DFT results

When SrCu4Ga6 (P-6m2) is calculated with r2SCAN meta-GGA, the optical absorption per unit volume of a small spherical particle in water between 400 and 700 nm is 11 μm²/μm³ and the optical absorption per unit volume of a small spherical particle in water between 700 and 1350 nm is 2.8 μm²/μm³.

We ran r2SCAN meta-GGA on Zr5Ge3B (P63/mcm) and found that its optical absorption per unit volume of a small spherical particle in water between 400 and 700 nm is 11 μm²/μm³ and its optical absorption per unit volume of a small spherical particle in water between 700 and 1350 nm is 5.7 μm²/μm³.

When CaIn2As (Amm2) is calculated with r²SCAN+rVV10, the optical absorption per unit volume of a small spherical particle in water between 400 and 700 nm is 16 μm²/μm³ and the optical absorption per unit volume of a small spherical particle in water between 700 and 1350 nm is 6.9 μm²/μm³.

When W2Be17 (R-3m) is calculated with r2SCAN meta-GGA, the optical absorption per unit volume of a small spherical particle in water between 400 and 700 nm is 16 μm²/μm³ and the optical absorption per unit volume of a small spherical particle in water between 700 and 1350 nm is 6.3 μm²/μm³.

When Mg13Ag3 (P-6m2) is calculated with r2SCAN meta-GGA, the optical absorption per unit volume of a small spherical particle in water between 400 and 700 nm is 6.1 μm²/μm³ and the optical absorption per unit volume of a small spherical particle in water between 700 and 1350 nm is 2.0 μm²/μm³.

We ran r2SCAN meta-GGA on Ba3Sn4Bi (I4/mcm) and found that its optical absorption per unit volume of a small spherical particle in water between 400 and 700 nm is 16 μm²/μm³ and its optical absorption per unit volume of a small spherical particle in water between 700 and 1350 nm is 5.4 μm²/μm³.

We ran r2SCAN meta-GGA on Nb2BeB (Amm2) and found that its optical absorption per unit volume of a small spherical particle in water between 400 and 700 nm is 13 μm²/μm³ and its optical absorption per unit volume of a small spherical particle in water between 700 and 1350 nm is 5.6 μm²/μm³.

When Ca8RhAu2 (C2/m) is calculated with r2SCAN meta-GGA, the optical absorption per unit volume of a small spherical particle in water between 400 and 700 nm is 49 μm²/μm³ and the optical absorption per unit volume of a small spherical particle in water between 700 and 1350 nm is 7.0 μm²/μm³.

When ScNbW4 (F-43m) is calculated with r2SCAN meta-GGA, the optical absorption per unit volume of a small spherical particle in water between 400 and 700 nm is 9.1 μm²/μm³ and the optical absorption per unit volume of a small spherical particle in water between 700 and 1350 nm is 2.9 μm²/μm³.

When Y4GaSe3 (Cmmm) is calculated with r2SCAN meta-GGA, the optical absorption per unit volume of a small spherical particle in water between 400 and 700 nm is 23 μm²/μm³ and the optical absorption per unit volume of a small spherical particle in water between 700 and 1350 nm is 11 μm²/μm³.

When SrMgPdGa2 (Imm2) is calculated with r2SCAN meta-GGA, the optical absorption per unit volume of a small spherical particle in water between 400 and 700 nm is 21 μm²/μm³ and the optical absorption per unit volume of a small spherical particle in water between 700 and 1350 nm is 4.9 μm²/μm³.

We ran r2SCAN meta-GGA on YMgAgGa (F-43m) and found that its optical absorption per unit volume of a small spherical particle in water between 400 and 700 nm is 14 μm²/μm³ and its optical absorption per unit volume of a small spherical particle in water between 700 and 1350 nm is 5.8 μm²/μm³.

When VRuIr (Cmcm) is calculated with r2SCAN meta-GGA, the optical absorption per unit volume of a small spherical particle in water between 400 and 700 nm is 6.2 μm²/μm³ and the optical absorption per unit volume of a small spherical particle in water between 700 and 1350 nm is 3.0 μm²/μm³.

We ran r2SCAN meta-GGA on Mg3IrIn (P21/m) and found that its optical absorption per unit volume of a small spherical particle in water between 400 and 700 nm is 15 μm²/μm³ and its optical absorption per unit volume of a small spherical particle in water between 700 and 1350 nm is 6.3 μm²/μm³.

When NiAu6Zn5 (Immm) is calculated with r2SCAN meta-GGA, the optical absorption per unit volume of a small spherical particle in water between 400 and 700 nm is 19 μm²/μm³ and the optical absorption per unit volume of a small spherical particle in water between 700 and 1350 nm is 2.5 μm²/μm³.

When Sr2YHfAs4 (P2/m) is calculated with r²SCAN+rVV10, the optical absorption per unit volume of a small spherical particle in water between 400 and 700 nm is 19 μm²/μm³ and the optical absorption per unit volume of a small spherical particle in water between 700 and 1350 nm is 8.7 μm²/μm³.

We ran r2SCAN meta-GGA on CaCu2Ge2 (I4/mmm) and found that its optical absorption per unit volume of a small spherical particle in water between 400 and 700 nm is 17 μm²/μm³ and its optical absorption per unit volume of a small spherical particle in water between 700 and 1350 nm is 11 μm²/μm³.

We ran r2SCAN meta-GGA on Ba2PdAu3Zn4 (P-4m2) and found that its optical absorption per unit volume of a small spherical particle in water between 400 and 700 nm is 24 μm²/μm³ and its optical absorption per unit volume of a small spherical particle in water between 700 and 1350 nm is 4.8 μm²/μm³.

We ran r2SCAN meta-GGA on Ti5Ge2Sb (I4/mcm) and found that its optical absorption per unit volume of a small spherical particle in water between 400 and 700 nm is 15 μm²/μm³ and its optical absorption per unit volume of a small spherical particle in water between 700 and 1350 nm is 6.3 μm²/μm³.

When Ba4CuAu3 (Pmm2) is calculated with r2SCAN meta-GGA, the optical absorption per unit volume of a small spherical particle in water between 400 and 700 nm is 34 μm²/μm³ and the optical absorption per unit volume of a small spherical particle in water between 700 and 1350 nm is 8.7 μm²/μm³.

When LuNi2Al3 (P6/mmm) is calculated with r2SCAN meta-GGA, the optical absorption per unit volume of a small spherical particle in water between 400 and 700 nm is 20 μm²/μm³ and the optical absorption per unit volume of a small spherical particle in water between 700 and 1350 nm is 6.3 μm²/μm³.

We ran r2SCAN meta-GGA on BaCuGaGe2 (I-4m2) and found that its optical absorption per unit volume of a small spherical particle in water between 400 and 700 nm is 13 μm²/μm³ and its optical absorption per unit volume of a small spherical particle in water between 700 and 1350 nm is 6.1 μm²/μm³.

When La2Ru3Ir (R-3m) is calculated with r2SCAN meta-GGA, the optical absorption per unit volume of a small spherical particle in water between 400 and 700 nm is 13 μm²/μm³ and the optical absorption per unit volume of a small spherical particle in water between 700 and 1350 nm is 2.6 μm²/μm³.

When SrIrSn3 (I4mm) is calculated with r2SCAN meta-GGA, the optical absorption per unit volume of a small spherical particle in water between 400 and 700 nm is 18 μm²/μm³ and the optical absorption per unit volume of a small spherical particle in water between 700 and 1350 nm is 4.8 μm²/μm³.

When Pd9GaSn2 (P4/mmm) is calculated with r2SCAN meta-GGA, the optical absorption per unit volume of a small spherical particle in water between 400 and 700 nm is 13 μm²/μm³ and the optical absorption per unit volume of a small spherical particle in water between 700 and 1350 nm is 2.7 μm²/μm³.

We ran r2SCAN meta-GGA on Sc2Ni3Si5 (Ibam) and found that its optical absorption per unit volume of a small spherical particle in water between 400 and 700 nm is 13 μm²/μm³ and its optical absorption per unit volume of a small spherical particle in water between 700 and 1350 nm is 5.3 μm²/μm³.

We ran r2SCAN meta-GGA on CaIrGaAl3 (Pmma) and found that its optical absorption per unit volume of a small spherical particle in water between 400 and 700 nm is 9.3 μm²/μm³ and its optical absorption per unit volume of a small spherical particle in water between 700 and 1350 nm is 5.8 μm²/μm³.

When ZrRu4Sn3 (I4/mmm) is calculated with r2SCAN meta-GGA, the optical absorption per unit volume of a small spherical particle in water between 400 and 700 nm is 8.9 μm²/μm³ and the optical absorption per unit volume of a small spherical particle in water between 700 and 1350 nm is 3.8 μm²/μm³.

We ran r2SCAN meta-GGA on Zr6PdGa (Pm-3) and found that its optical absorption per unit volume of a small spherical particle in water between 400 and 700 nm is 16 μm²/μm³ and its optical absorption per unit volume of a small spherical particle in water between 700 and 1350 nm is 3.1 μm²/μm³.

When Pt2Ag7Au2 (C2/m) is calculated with r2SCAN meta-GGA, the optical absorption per unit volume of a small spherical particle in water between 400 and 700 nm is 22 μm²/μm³ and the optical absorption per unit volume of a small spherical particle in water between 700 and 1350 nm is 4.7 μm²/μm³.

We ran r2SCAN meta-GGA on Ti10CSb6 (P-31m) and found that its optical absorption per unit volume of a small spherical particle in water between 400 and 700 nm is 15 μm²/μm³ and its optical absorption per unit volume of a small spherical particle in water between 700 and 1350 nm is 5.5 μm²/μm³.

We ran r2SCAN meta-GGA on AcAsO (Cmcm) and found that its optical absorption per unit volume of a small spherical particle in water between 400 and 700 nm is 10 μm²/μm³ and its optical absorption per unit volume of a small spherical particle in water between 700 and 1350 nm is 4.9 μm²/μm³.